First-principles data

Formula	Symmetry	Functional	Remark	Magnetic moment [μB/atom]	observed
ZrNb2C3	P-3m1	revTPSS	-	0.0	-
calcium cyanate	Cc	r2SCAN+rVV10	-	0.0	-
CoTi₂Se₄	C2/m	r²SCAN	-	0.0	-
LaCo2B2	I4/mmm	r²SCAN	-	0.0	-
Ba₇SiN₆	Pbcn	r²SCAN	-	0.0	-
LaNiB₃O₇	Cmme	r2SCAN+U	-	0.0	-
Mg₂Zr₅O₁₂	P-1	r²SCAN	-	0.0	-
Ag₂CdO₄	I4₁/a	r2SCAN+U	-	0.0	-
CaMg₂F₆	C2/m	r²SCAN	-	0.0	-
Sn₄SbSe₇	Cm	GGA-PBEsol	-	0.0	-
SmPd₂Ge	Pnma	r²SCAN	4f moments left out	0.0	-
SnSi₂S₆	C2/c	r2SCAN+rVV10	-	0.0	-
wurtzite zinc oxide	P6₃mc	GGA-PBEsol	-	0.0	ZnO (P63mc): saturation moment per atom 0.0045 μB (298 K, defect-induced, 480 nm sputtered oxygen-tuned film; thicker films diamagnetic, SQUID magnetometry)
LiBi3S5	C2/m	r2SCAN+rVV10	-	0.0	-
In₂BiSe	P2₁/c	r2SCAN+rVV10	-	0.0	-
Ga₂As₂Te₅	P-3m1	r2SCAN+rVV10	-	0.0	-